Calculated properties

r²SCAN on r²SCAN+rVV10 geometries gives a surface Ru atom (bonded to O and 9 Ru, and to O of the adsorbate; 1.1 Å below the adsorbate-free surface's top heavy atom; one of 2 alike) beside intact adsorbed MoO2Cl2 on Ru(0001), with a quarter layer of O in hcp hollows (2×2) (coverage 0.99 per nm²) (remark: at best metastable, as a reacted form is lower) a Bader charge of Ru (ground state) of 0.43 e and a Bader charge of Ru (with the core hole, counting its charge) of 0.09 e.